Simulation summary

At the HSE06+D3 level, an isolated sheet of SrHI [P4/nmm] (thickness of 2 layers) shows a thickness between the outermost atoms of 14.80 Å and a mean interlayer d-spacing of 9.013 Å.
At the r²SCAN level, N incorporated on the S sublattice in a sheet of GeS (11.1% N-doped) shows a thickness between the outermost atoms of 1.467 Å, an average bond length at the dopant site (3 nearest neighbors) of 1.954 Å and a change in the in-plane area per atom of -2.775 %.
At the r²SCAN level, Bi incorporated on the Sn sublattice in a sheet of Sn2GeS2Se4 (7.14% Bi-doped) shows a thickness between the outermost atoms of 3.138 Å, an average bond length at the dopant site (6 nearest neighbors) of 2.766 Å and a change in the in-plane area per atom of 0.538 %.
At the r²SCAN level, a neutral Te monovacancy in a sheet of ZrSeTe (cell size N_atoms = 36) shows a thickness between the outermost atoms of 3.678 Å, a mean radial displacement of the defect's first coordination shell (positive outward) of 0.412 Å and a displacement d_max of the most displaced host atom of 0.438 Å.
At the r²SCAN level, Sb incorporated on the Sn sublattice in a sheet of ordered Sn0.5Ge0.5Se2 (16.7% Sb-doped) shows a thickness between the outermost atoms of 3.121 Å, an average bond length at the dopant site (6 nearest neighbors) of 2.698 Å and a change in the in-plane area per atom of 0.075 %.
According to HSE, a neutral Pt-on-Pd antisite in a sheet of Pt3PdSe8 (cell size N_atoms = 48) has a thickness between the outermost atoms of 2.613 Å, a mean radial displacement of the defect's first coordination shell (positive outward) of 0.000 Å and a displacement d_max of the most displaced host atom of 0.002 Å.
According to HSE, O incorporated on the S sublattice in a sheet of BiSF (14.3% O-doped) has a thickness between the outermost atoms of 2.610 Å, an average bond length at the dopant site (3 nearest neighbors) of 2.263 Å and a change in the in-plane area per atom of -1.794 %.
At the r²SCAN level, a neutral Te vacancy (next to 2 Hf and 1 Zr) in a sheet of HfZrS2Te2 (36-atom cell) shows a thickness between the outermost atoms of 3.718 Å, a mean radial displacement of the defect's first coordination shell (positive outward) of 0.386 Å and a displacement d_max of the most displaced host atom of 0.423 Å.
At the HSE level, a neutral Pt-on-Te antisite in a sheet of PtPd2Te3Se3 (cell size N_atoms = 36) shows a thickness between the outermost atoms of 2.774 Å, a mean radial displacement of the defect's first coordination shell (positive outward) of 0.006 Å and a displacement d_max of the most displaced host atom of 0.106 Å.
According to r²SCAN, a neutral S monovacancy (site 6 of 7) in a sheet of Nb2Mo3S7Se3 (cell size N_atoms = 30) has a thickness between the outermost atoms of 3.429 Å, a mean radial displacement of the defect's first coordination shell (positive outward) of -0.026 Å and a displacement d_max of the most displaced host atom of 0.153 Å.
According to GGA-PBEsol, a (100)-oriented film of La2Rh2Bi (film thickness ~8 Å, plane indexed on the ordered lattice, Ce replacing the outermost La atoms) has a thickness between the outermost atoms of 6.154 Å.
At the r²SCAN level, a neutral In monovacancy in a sheet of InCrS3 (cell size N_atoms = 20) (remark: doubtful) shows a thickness between the outermost atoms of 6.015 Å, a mean radial displacement of the defect's first coordination shell (positive outward) of -0.275 Å and a displacement d_max of the most displaced host atom of 0.515 Å.